First-principles data

| Crystal | Symmetry | System | Theory | Remark | Result |
|---|---|---|---|---|---|
| alpha-quartz silica | P3221, No. 154 | Na_i-Ge_Si associate, net magnetization 0 μB (q = +1), 1 μB (q = 0), metastable geometry for q = 0 | DD-r²SCAN + one-dimensional multiphonon theory with HSE06 coupling | one charge is never the lowest (negative U); the carrier changes its orbital on the way; from an extrapolated curve; near or past the s-wave limit, so it only shows fast capture; such values missed their lab check badly, and real capture can be far faster | σn (direct multiphonon, 300 K, q = +1) 6.9e-12 cm² |
| wurtzite gallium nitride | - | V_Ga-Si_Ga associate, minimum-energy configuration at every charge state | HSE06 | not checked against measurements | (2-/1-) charge transition level above the VBM 1.92 eV; pressure derivative of the (-1/-2) level position above the valence-band maximum 3 meV/GPa; pressure coefficient of the energy separation from the (-1/-2) level up to the CBM 35 meV/GPa |
| vitreous CaMgSi2O6 | - | one He atom, at one cell's bottleneck, in a ring of 2 Ca, 1 Mg, 1 Si and 4 O atoms, centred 1.98 Å from the nearest atom of the undisturbed glass, closest contact He to Ca 2.15 Å | r²SCAN+rVV10 | not checked against measurements; a learned potential made the glass | percolation barrier for permeation through the glass, measured from the free gas 0.65 eV; diffusion energy barrier ΔE_diff (top of the easiest pathway through the glass, with the lowest-energy site as zero) 0.62 eV; ZPVE contribution to the permeation energy barrier 0.07 eV |
| fluorinated α-Al2O3(0001) (15.3 bridging F/nm²) after adsorption of 5.8 HF/nm² | - | surface area of 1.37 nm² per cell | r²SCAN+rVV10 | a rebuilt layer, which a real surface needn't reach | mean Bader charge of lifted surface O bonded to 3 H from the added atoms, before modification -1.73 e; mean Bader charge after the modification, lifted surface O bonded to 3 H of the added atoms -1.21 e |
| monoclinic hafnium oxide | - | H_i-V_O associate, O site with 3 Hf ligands, mean bond length 2.08 Å, net spin moment 0 μB when the charge is +3 and 1 μB when it is +2 | DD-r²SCAN + one-dimensional multiphonon theory with HSE06 coupling | one charge is never the lowest (negative U); the pair isn't bound at some charges; from an extrapolated curve; other routes probably dominate; such values missed their lab check badly, and real capture can be far faster | σn (direct multiphonon, 300 K, q = +3) 3.4e-18 cm² |
| antipolar orthorhombic (Pbca) HfO2 with C on 1.56% of the anion sites and compensating vacancies on 1.56% of the O sites | - | stress-free, Hf32CO62 cell | PBEsol | not checked against measurements | energy above the polar orthorhombic phase (Pca2_1) -14.2 meV per formula unit |
| Si vacancy with added 2 H near the interface of nitrided SiO2 on 4H-SiC(11-20) | - | interface 1, 2.2 Å inside the 4H-SiC | HSE06 | one site in one model | total spin moment in charge state -2 0.00 μ_B |
| short-circuited TiN(111)/Hf0.5Zr0.5O2(001)/TiN(111) capacitor with a polar Pca2_1 film and Ti-terminated electrodes | - | 8 cation planes thick, ordered alloy, rock-salt TiN strained to fit the film, abrupt single-domain model, polarization counted from cubic fluorite, with Ta in place of all the outermost cations and 1/2 O added for each outermost cation at its top interface, at the bottom electrode | TASK on r²SCAN+rVV10 geometries | the same calculation in r2SCAN+rVV10 missed its lab check; includes any change in the interface's bonding | change in electron Schottky barrier height on polarization reversal (P away from minus toward the electrode) 0.68 eV |
| AbbA-BccB-CbbC-AccA-stacked 4-layer GaSe | - | stacking listed bottom to top, anions in uppercase | HSE06 on r²SCAN+rVV10 geometries | not checked against measurements | mean electrostatic potential at the atomic positions in layer 2 referenced to that in layer 1 (bottom layer counted first) -7.8 mV; mean electrostatic potential at the atomic positions in layer 3 referenced to that in layer 2 (bottom layer counted first) 0.0 mV; mean electrostatic potential at the atomic positions in layer 4 referenced to that in layer 3 (bottom layer counted first) 7.8 mV |
| Br in place of one Al atom 2.9 Å below the Al-terminated NiAl(100) surface | - | - | RPBE on rescaled rev-vdW-DF2 geometries | the same calculation in rev-vdW-DF2 missed its lab check on pure metals; the clean slab may be magnetic; run without spin, though it may be magnetic | substitution energy of Br for Al (Br referenced to gas-phase HBr minus ½ H2, Al to solid Al) 4.55 eV |
| Si(001)-(2×1):H at −3.0% in-plane strain | - | neutral N atom on Si's site, in-plane supercell area of 2.22 nm² | r²SCAN+rVV10 | its k-points omit Γ, so the gap may be too wide | highest occupied level of the slab (with N in the top atomic layer, without that site's H, relative to vacuum) -4.89 eV; lowest unoccupied level of the slab (with N in the top atomic layer, without that site's H, relative to vacuum) -3.76 eV |
| rock salt magnesium oxide | - | F_O-B_Mg associate, charge +1, spin 1/2, about Cs symmetry, nucleus: F with 5 Mg at 2.00 to 2.20 Å, part of the defect, 2.75 Å from the atom with the most spin | HSE06 | - | site spin magnetisation (Voronoi-cell integration) 0.047 electrons; s-orbital spin population in the atom's PAW sphere 0.004 electrons; spin-up minus spin-down p occupation in the atom's PAW sphere 0.010 electrons |
| diamond cubic Si | Fd-3m | Al on Si's site next to Al on Si's site, net spin 1 μB at charge -1 and 0 μB at charge -2 | HISS | the pair isn't bound at some charges; such values missed their lab check | vertical photoionisation energy for electron release from charge state -2 0.34 eV; Eem for hole capture at q = -2 (vertical, if radiative) 1.08 eV |
| ZnO (space group P63mc) doped with 2.6×10²¹ cm⁻³ P (6.25% of the Zn sublattice) | - | neutral dopants in periodic images, cell of undoped host at r2SCAN, Cs, no SOC | TASK on r²SCAN geometries | the same calculation in HSE06 missed its lab check; the mass is rough, as the band is strongly mixed | electron Drude effective mass 0.648 m_e; unscreened plasma frequency 2.37 eV |
| amorphous Si2N2O terminated with 1.7 NH2, 3.4 OH and 3.4 NH groups per nm² | - | etch step (*NH)2(*O)Si(OH) + H2O(g) + H2O(g) → (*NH)2Si(OH)2 + *OH + H2O(g) (H2O breaking the Si-O back bond, with a second H2O as the proton's relay), site: Si, initial bonds: O 1.62 Å, O 1.66 Å, N 1.70 Å, N 1.73 Å, bond broken: 1.66 Å, cell area: 1.18 nm² | r²SCAN+rVV10 | one patch of a glass that a learned potential made; one site of one small amorphous model; the surface is metastable, as it has a lower form | Si-O distance at the transition state (a bond that the reaction forms) 1.72 Å; O···H distance in the TS, shorter of the two bonds that form 1.11 Å; transition-state O-H distance, longer of the two bonds made 1.75 Å; O···H distance in the TS, shorter of the two bonds that break 1.02 Å; transition-state O-H bond length, longer of the two bonds broken 1.32 Å; silicon–oxygen separation in the transition state for the bond that breaks 2.17 Å |
| low-density amorphous InGaZnO4 (5.24 g/cm³) | - | O atom (bonded to 1 Ga and 2 Zn; 3.41 Å from the defect) at interstitial H (charge +1; as a hydroxyl; nearest metals Zn at 2.4 Å, Zn at 2.4 Å, Zn at 2.7 Å, In at 2.8 Å and Ga at 2.9 Å) | r²SCAN | such values missed their lab check; a learned potential made the glass; includes a lasting rearrangement of the glass; the sign means little, as η is near 1 | C_Q(¹⁷O) -4.04 MHz; asymmetry ηQ of the quadrupole coupling tensor 0.94 |
| AlY | Cmcm, No. 63 | anti-site disordering, long-range order parameter S = 0.75, with 1 fully ordered and 0 fully disordered | PBEsol | even the perfect host changes shape in PBEsol, so it may not keep this structure; the lattice partly rebuilt itself on relaxing; a cell changed shape, which a film might not allow | typical nearest-neighbour Al–Al separation 2.68 Å; typical separation of Al from its nearest Y neighbour 3.01 Å; typical nearest-neighbour Y–Y separation 3.34 Å |
| (0001)-oriented β-Si3N4 with 6.0 OH and 6.0 NH surface species per nm² | - | band of the Si-O stretch of OH bonded to Si (2 modes per cell) at the reacting site before the step O-H* + SiMe3(NMe2) → O-SiMe3* + HNMe2, in-plane cell area of 1.5 nm² | r²SCAN+rVV10 | such values missed their lab check in r2SCAN+rVV10 | mean harmonic wavenumber weighted by IR intensity 920 cm-1; harmonic wavenumber ν̃ of the deuterated analogue (D instead of H) 918 cm-1 |
| the reaction RhCl(CO)2* + Al* → Rh(CO)2* + AlCl* on Rh(111) | - | - | harmonic transition-state theory on r²SCAN+rVV10//rev-vdW-DF2 | the same calculation in rev-vdW-DF2 missed its lab check on barriers; a ligand is bound by another atom than usual; the saddle is only one stage's, and another may be higher; DFT didn't follow the whole path; the slab's lower magnetic state isn't used | log10 of the reverse rate coefficient in s⁻¹ per surface site at 300 °C, for unit coverages of the reacting species 2.7 |
| amorphous 3:1:1 indium-gallium-zinc oxide | - | H atom (of a hydroxyl; nearest O at 0.969 and 2.29 Å; its O has Zn at 1.94 Å (which has 4 O), In at 2.29 Å (5 O), In at 2.33 Å (6 O)) at interstitial H (charge +1; as a hydroxyl; nearest metals Zn at 2.3 Å, Zn at 2.5 Å, In at 2.6 Å, In at 2.8 Å and In at 2.8 Å) | HSE06 on r²SCAN geometries | such values missed their lab check, which had only other elements; a learned potential made the glass; includes a lasting rearrangement of the glass | quadrupolar coupling C_Q(²H) 0.290 MHz; asymmetry ηQ of the quadrupole coupling tensor 0.06 |
| reaction Ru(Me-amd)2(CO)2* → Ru(CH3NC(CH3)NCH2)(Me-amd)(CO)2* + H* on Al-terminated RuAl(100) precovered with 1.9 CH3CH(CH2)CH3 per nm² | - | 1.61 nm² cell, Me-amd: N,N'-dimethylacetamidinate | RPBE//rev-vdW-DF2 | the reactant is unbound in this method, so this means little | forward activation barrier from the adsorbed reactant 1.25 eV |
| SeH + NiPr2 dissociation channel of the isolated SeH(NiPr2) molecule | - | - | B2GP-PLYP-D3(BJ)//ωB97X-D3(BJ) | not checked against measurements | BDE(0 K) 1.92 eV |
| amorphous 1:1:2 indium-gallium-zinc oxide | - | 18 In atoms, defect-free, melt-quenched sample 7 | HSE06 on r²SCAN geometries | such values missed their lab check, which had only other elements; a learned potential made the glass | mean absolute ¹¹⁵In quadrupolar coupling constant C_Q over all sites 216 MHz; mean absolute ¹¹⁵In quadrupolar coupling constant C_Q over the 6 sites coordinated by 5 O atoms 225 MHz; mean absolute ¹¹⁵In quadrupolar coupling constant C_Q over the 11 sites coordinated by 6 O atoms 209 MHz |
| HfZrO4 | Pc | Ga on Hf's site next to Y on Zr's site, polar orthorhombic phase, Hf and Zr in alternate (001) planes, charge -1, spin 1/2, about C1 symmetry, nucleus: Y with 8 O at 2.13 to 3.05 Å, part of the defect, 2.42 Å from the atom with the most spin | PBEsol on HSE06 geometries | this charge is never the stable one | site spin magnetisation (Voronoi-cell integration) -0.003 electrons |
| Al(CH3CH(CH2)CH3)2(hfac) adsorbed on Al/Cu-terminated η2-CuAl(001) (axes b < c < a) | - | hfac: hexafluoroacetylacetonate | optB88-vdW//rev-vdW-DF2 | the same calculation in rev-vdW-DF2 missed its lab check on binding energies | ΔG_ads (harmonic approximation, 200 °C, 10 Pa) -1.78 eV; ΔG_ads (harmonic approximation, 300 °C, 10 Pa) -1.44 eV; ΔG_ads (harmonic approximation, 400 °C, 10 Pa) -1.11 eV |
| CuAl2 | I4/mcm | Y on Al's site | optB86b-vdW on r²SCAN geometries | not checked against measurements | Y impurity formation energy, referenced to bulk Y and bulk Al -0.69 eV |
| quartz-type GeO2 | - | Gd dopant on a Ge site | HSE06 | - | dNN(Gd–O) at q = +3 2.00 Å; off-centre displacement of the Gd atom at charge +3 2.11 Å; dNN(Gd–O) at q = +2 2.07 Å; off-centre displacement of the Gd atom at charge +2 1.27 Å; dNN(Gd–O) at q = +1 2.08 Å; off-centre displacement of the Gd atom at charge +1 1.48 Å |
| amorphous In-Ga-Zn oxide (In:Ga:Zn = 2:3:1) | - | O atom (bonded to 3 In and 1 Zn; to 2 In and 1 Zn without the defect; 3.15 Å from the defect) at interstitial H (charge -1; as H on metal; nearest metals In at 2.0 Å, In at 2.0 Å, Ga at 2.6 Å, Zn at 3.2 Å and In at 3.3 Å) | LAK on r²SCAN geometries | such values missed their lab check; a learned potential made the glass; usually not the lowest form at this charge | C_Q(¹⁷O) 2.54 MHz |
| amorphous In-Zn-O with In:Zn = 5:1 | - | O atom (bonded to 4 In; 3.35 Å from the defect) (the lower in coupling of 2 such) at an O vacancy with one H 3.7 Å away (charge -1; as H on metal; the missing O was bonded to 3 In; the metals nearest to the vacant site are In at 1.9 Å, In at 2.0 Å, In at 2.4 Å, In at 2.7 Å and Zn at 4.0 Å) | HSE06 on r²SCAN geometries | such values missed their lab check; a learned potential made the glass; the structure isn't a minimum in HSE06; it may ionize in a larger cell; metals trap two of the electrons, and in HSE06 such forms are almost never as stable as charge +1 | C_Q(¹⁷O) 1.38 MHz |
| reaction Ir(C2H4)2(Cp)* → Ir(C2H4)(Cp)* + C2H4* on Ir(211) precovered with 5.5 H per nm² | - | in-plane cell area 1.82 nm² | harmonic transition-state theory on rev-vdW-DF2 | this method missed its lab check on clean surfaces' barriers; an adsorbate's ring lies on the surface, and has nearly left its metal; may be too fast, as any rise to the separated fragments isn't counted | decadic logarithm of the forward rate coefficient in s⁻¹ at 200 °C 9.0; decadic logarithm of the forward rate coefficient in s⁻¹ at 300 °C 9.7; decadic logarithm of the forward rate coefficient in s⁻¹ at 400 °C 10.2 |
| hydroxylated monoclinic ZrO2(-111), with 4.5 bridging OH per nm² | - | surface Zr atom (bonded to 6 O, and to N of the adsorbate; 1.1 Å below the adsorbate-free surface's top heavy atom) beside intact adsorbed Zr(NMe2)4, coverage 0.75 per nm² | r²SCAN+rVV10 | a bond of the surface opens | minimum Zr–O bond length 2.11 Å; longest Zr-O bond distance 2.29 Å; Zr–N bond length to the adsorbate 2.44 Å |
| interstitial H in amorphous In-Al-Zn oxide (In:Al:Zn = 3:1:2) | - | - | HSE06 (relaxed in HSE06) | a learned potential made the glass; not checked against measurements | std. dev. over sites of the lowest single-hop barrier for the proton to move to another O, charge +1 0.31 eV |